First-principles data

Formula, Symmetry, Case, Functional, Work function Φ [eV]
hexagonal Pd3Ga, P63/mmc, (0001) surface, r2SCAN, 4.88
tetragonal ScTiTaOs4Al, P4/mmm, (111) surface, r2SCAN, 4.24
A15 Zr3Au, Pm-3n, (210) surface, r2SCAN, 3.70
rhombohedral CaLaAlSiTe2, R-3m, (0001) surface, r2SCAN+rVV10, 6.04
L21 Co2FeGa, -, (331) surface, r2SCAN, 4.39
monoclinic FeRuIrGe, P21/m, (012) surface, r2SCAN, 4.91
orthorhombic RhCuAs, Pnma, (101) surface, r2SCAN, 4.81
monoclinic Sc3C2, C2/m, (20-1) surface, r2SCAN, 4.09
hexagonal Sc2Fe3Co, P63/mmc, (10-10) surface, r2SCAN, 3.40
hexagonal Pr3Nd2Ge3, P63/mcm, (11-22) surface, r2SCAN, 3.17
tetragonal NbNi2Si2, I4/mmm, "(116) surface, ISPIN = 1", r2SCAN, 4.61
trigonal K3Pd8Hg, P3m1, (11-20) surface, r2SCAN, 3.34
Li3Ru2IrAl6, P-3m1, (10-11) surface, r2SCAN, 3.44
orthorhombic Ca2Pd2Ge, Cmce, (021) surface, r2SCAN+rVV10, 2.61
tetragonal Sm5Ag2Sb, I4/mcm, (114) surface, r2SCAN+rVV10, 3.23
Pt2CuB, Cmcm, (010) surface, r2SCAN, 5.76